DFT results

| formula | system | theory | remark | integrated IR absorption intensity per cell, polarised along the surface normal [km/mol] |
|---|---|---|---|---|
| (101)-oriented α-cristobalite SiO₂ with 2.4 O–TMS and 2.4 OH surface groups per 100 Å² | band of the Si-O stretch of OH bonded to Si (mixed with the motion of the slab's own bonds; one mode per cell) at the reacting site before the step O-H* + SiMe3(NMe2) → O-SiMe3* + HNMe2, cell area 1.6 nm² | r2SCAN+rVV10 | not checked against measurements; one of several forms of this termination | 17 |